Simulation summary

When NaAuS [P42/ncm] is calculated with r2SCAN+rVV10, the net spin moment is 0.00 μB/atom. We ran DFT (r2SCAN) on GeCl4 [I-43m] and found that its net spin moment is 0.00 μB/atom. When orthorhombic MgRb2Se2 [Ibam, No. 72] is calculated with r2SCAN+rVV10, the net spin moment is 0.00 μB/atom. We ran DFT (r2SCAN) on monoclinic V2IBr3 [Pc, No. 7] and found that its net spin moment is 1.00 μB/atom. When orthorhombic NbI2BrCl [Pmmm, No. 47] is calculated with r2SCAN+rVV10, the net spin moment is 0.00 μB/atom. When tetragonal FeCo3Rb4O8 [P4mm, No. 99] is calculated with r2SCAN+U, the net spin moment is 0.06 μB/atom. We ran DFT (r2SCAN) on orthorhombic CuRhCe [Pnma, No. 62] (remark: the magnetic order is undecided) and found that its net spin moment is 0.12 μB/atom. We ran DFT (r2SCAN) on tetragonal NbSiSb [P4/nmm, No. 129] and found that its net spin moment is 0.00 μB/atom. When orthorhombic Bi3Mg4K [Cmcm, No. 63] is calculated with r2SCAN+rVV10, the net spin moment is 0.00 μB/atom. We ran DFT (r2SCAN) on ScIrAs [P-62m] and found that its net spin moment is 0.00 μB/atom. We ran DFT (r2SCAN) on EuPtSb [F-43m] and found that its net spin moment is 0.00 μB/atom. When orthorhombic Be2Rb2O3 [Cmce, No. 64] is calculated with r2SCAN+rVV10, the net spin moment is 0.00 μB/atom. When Li2BeCl4 [I-42m] is calculated with DFT (PBE), the net spin moment is 0.00 μB/atom. We ran r2SCAN+U on orthorhombic Ti6MnTeO16 [Cmmm, No. 65] and found that its net spin moment is 0.00 μB/atom. When tetragonal U4Tl3O12 [P4/mmm, No. 123] is calculated with DFT (r2SCAN), the net spin moment is 0.00 μB/atom. We ran DFT (PBE) on Ti5PtBi2 [I4/mcm] and found that its net spin moment is 0.10 μB/atom.